Simulation summary

[r²SCAN] lanthanum zinc germanide (La2Zn3Ge4) (Cmce, no. 64): spectral extent of optical hyperbolicity = 0.00 eV, ⟨ε_2^inter⟩ (800–2500 nm) = 36
[r²SCAN] ordered V2Ge0.5Si0.5C (P-6m2, no. 187): spectral extent of optical hyperbolicity = 0.00 eV, ⟨ε_2^inter⟩ (800–2500 nm) = 36
[r²SCAN] intermetallic Sr3Zn2In (P4/mmm, no. 123): spectral extent of optical hyperbolicity = 0.00 eV, ⟨ε_2^inter⟩ (800–2500 nm) = 25
[r²SCAN] BiScTaO6 (P42nm): spectral extent of optical hyperbolicity = 0.25 eV, ⟨ε_2^inter⟩ (800–2500 nm) = 1.7
[r²SCAN] intermetallic Au2Zn2Al (Cmc2_1, no. 36): spectral extent of optical hyperbolicity = 0.00 eV, ⟨ε_2^inter⟩ (800–2500 nm) = 56
[r²SCAN] CaRh3Si2 (P6/mmm): spectral extent of optical hyperbolicity = 0.00 eV, ⟨ε_2^inter⟩ (800–2500 nm) = 18
[r2SCAN+rVV10] lanthanum iridium bromide (La4Ir2Br) (R-3m, no. 166): spectral extent of optical hyperbolicity = 0.00 eV, ⟨ε_2^inter⟩ (800–2500 nm) = 25
[r2SCAN+rVV10] lanthanum zinc nitride (La3ZnN) (Pnma, no. 62): spectral extent of optical hyperbolicity = 0.00 eV, ⟨ε_2^inter⟩ (800–2500 nm) = 34
[r²SCAN] intermetallic Ba3Au4Zn2Al2 (P-3m1, no. 164): spectral extent of optical hyperbolicity = 0.00 eV, ⟨ε_2^inter⟩ (800–2500 nm) = 31
[r²SCAN] strontium platinum tin germanide (SrPt2SnGe) (P4/nmm, no. 129): spectral extent of optical hyperbolicity = 0.00 eV, ⟨ε_2^inter⟩ (800–2500 nm) = 32
[r²SCAN] intermetallic La2RuAgZn (P2_1/m, no. 11): spectral extent of optical hyperbolicity = 0.00 eV, ⟨ε_2^inter⟩ (800–2500 nm) = 40
[r²SCAN] Zr2BBi (P6_3/mmc, no. 194): spectral extent of optical hyperbolicity = 0.00 eV, ⟨ε_2^inter⟩ (800–2500 nm) = 27